First-principles data

Task: estimate the r2SCAN on HSE06 geometries result for substitutional Ir on the Ga site in ZB gallium arsenide (charge 0, spin 1, about Cs symmetry, nucleus: As with 1 Ir at 2.40 Å and 3 Ga at 2.45 to 2.49 Å, 2.4 Å from the atom with the most spin, mean of 2 alike) (remark: the ground state is unsure).
Answer: quadrupole coupling eQVzz/h of ⁷⁵As 25.3 MHz and net spin on the atom (in its Voronoi cell) 0.127 electrons

Task: estimate the PBEsol on HSE06 geometries result for a defect pair of substitutional As on the Ge site and substitutional As on the Ge site in rutile germanium dioxide (charge +1, spin 1/2, about C2v symmetry, nucleus: O with 3 Ge at 1.87 to 1.90 Å, 4.34 Å from the atom with the most spin, mean of 2 alike) (remark: this charge is never the stable one).
Answer: isotropic ¹⁷O hyperfine coupling a -21.6 MHz, axial ¹⁷O hyperfine coupling b (A∥ = a + 2b) -1.28 MHz, quadrupole coupling eQVzz/h of ¹⁷O 7.84 MHz and net spin on the atom (in its Voronoi cell) 0.010 electrons